r2SCAN gives rhombohedral Zr2YC2 (R3m) a V/N of 17.2 Å3/atom.